pristine α-Al2O3(0001), surface Al atom (bonded to 5 O; 1.5 Å below the adsorbate-free surface's top heavy atom) beside reacted SiMe3(OMe) (split into C3H9OSi (on Al and O) and CH3 (on Al)), coverage 0.73 per nm² by PBEsol ΔSCF on r²SCAN+rVV10 geometries (remark: its lab check passed, but had no case like this; other products may be lower) -> Al 2p3/2 binding energy shift relative to the substrate peak 0.24 eV
bare (110) face of NiAl, surface Al atom (bonded to 6 Ni and 4 Al, and to N of the adsorbate; 0.1 Å above the adsorbate-free surface's top heavy atom) beside intact adsorbed NO, coverage 1.08 per nm² by PBEsol ΔSCF on r²SCAN+rVV10 geometries (remark: its lab check passed, but had no case like this) -> Al 2p3/2 binding energy shift relative to the substrate peak 0.50 eV
clean Ru(0001), Al atom (bonded to 2 C, and to 3 Ru of the surface) of intact adsorbed AlHMe2, coverage 0.99 per nm² by PBEsol ΔSCF on r²SCAN+rVV10 geometries (remark: not checked against measurements; at best metastable, as a reacted form is lower) -> core-level Al 2p3/2 binding-energy shift (relative to Al bonded to H and 2 C in gaseous AlHMe2, after adding the adsorbate-free surface's work function) -2.24 eV
bare (110) face of RuAl, surface Al atom (bonded to 6 Ru and 2 Al, and to O of the adsorbate; level with the adsorbate-free surface's top heavy atom) beside reacted SOCl2 (split into OS (on Al and Ru) and 2 × Cl (on Al and Ru)), coverage 1.00 per nm² by PBEsol ΔSCF on r²SCAN+rVV10 geometries (remark: its lab check passed, but had no case like this; other products may be lower) -> Al 2p3/2 binding energy shift relative to the substrate peak 0.62 eV
Si(100)-(2×1), with one OH and one H on each dimer, and every OH on the same side of the row, Al atom (in AlCl; bonded to Cl, and to 2 O of the surface) of the adsorbed product of the step O-H* + O-AlCl2* → (O)2AlCl* + HCl (earlier: AlCl3 monomer binds at O-H and loses Cl as HCl), coverage 0.85 per nm² by PBEsol ΔSCF on r²SCAN+rVV10 geometries (remark: not checked against measurements; the product may have lower forms) -> Al 2p3/2 XPS peak shift in binding energy, referenced to Al with 3 bonded Cl neighbours in AlCl3 vapour -2.79 eV
(101)-oriented α-cristobalite SiO2 with a single-silanol surface concentration of 4.9 × 10¹⁴ cm⁻², Al atom (bonded to C and 2 Cl, and to O of the surface) of intact adsorbed AlMeCl2, coverage 0.61 per nm² by r²SCAN ΔSCF on r²SCAN+rVV10 geometries (remark: not checked against measurements) -> core-level Al 2p3/2 binding-energy shift (relative to Al bonded to C and 2 Cl in gaseous AlMeCl2) -1.32 eV, initial-state part of the Al 2p3/2 shift (relative to Al bonded to C and 2 Cl in gaseous AlMeCl2) -0.59 eV, final-state (screening) part of the Al 2p3/2 shift (relative to Al bonded to C and 2 Cl in gaseous AlMeCl2) -0.73 eV
bare (10-10) face of AlN, surface Al atom (bonded to 3 N, and to F of the adsorbate; 0.1 Å above the adsorbate-free surface's top heavy atom; Al-N 1.88 to 1.92 Å, Al-adsorbate F 1.68 Å; one of 2 alike) beside reacted SF6 (split into F3S (on N) and 3 × F (on Al)), coverage 1.08 per nm² by r²SCAN ΔSCF on r²SCAN+rVV10 geometries (remark: its lab check passed, but had no case like this; other products may be lower) -> Al 2p3/2 binding energy shift relative to the substrate peak 0.85 eV, initial-state Al 2p3/2 chemical shift referenced to the substrate signal 0.40 eV, final-state (screening) contribution to the Al 2p3/2 binding energy shift from the substrate line 0.45 eV
gaseous isopropoxodimethylaluminium dimer ([AlMe2(OiPr)]2), Al atom (bonded to 2 O and 2 C; one of 2 alike), isolated molecule by PBEsol ΔSCF on r²SCAN+rVV10 geometries (remark: its lab check passed, but lacked some of these elements) -> Al 2p3/2 XPS peak shift in binding energy, referenced to Al with 3 bonded Cl neighbours in AlCl3 vapour -3.68 eV
clean Al(111), Al atom (bonded to 2 C and Cl) of intact adsorbed AlMe2Cl, coverage 0.91 per nm² by RPBE ΔSCF on r²SCAN+rVV10 geometries (remark: not checked against measurements) -> Al 2p3/2 core-level shift with respect to Al bound to 2 C and Cl in gaseous dimethylaluminum chloride, after addition of the adsorbate-free surface work function -3.43 eV